Computed values

Ba2TiNbO6 in P4/mmm, +1% biaxial strain in the (001) plane by PET-OMat-S (machine-learned potential) → volume 13.9 Å³ per atom
cubic indium monotelluride in Fm-3m, biaxial ε_∥ = -2.4%, (001) plane by PET-OMat-S (machine-learned potential) → energy relative to the unstrained cell 9.871 meV/atom, mean in-plane stress, positive in tension -2.252 GPa
trigonal PbTa4C4Sn in P3m1 by MACE-MPA-0 (machine-learned potential) → shear modulus (Hill average) 23.01 GPa, Young's modulus (Hill average) 64.88 GPa, elastic constant C11 165.6 GPa, elastic constant C12 133.3 GPa, elastic constant C13 74.71 GPa, elastic constant C33 186.4 GPa
monoclinic germania in Cc by HSE06@PBE → theoretical band gap 5.17 eV [measured: GeO2 (rutile, P42/mnm): band gap 4.6 eV]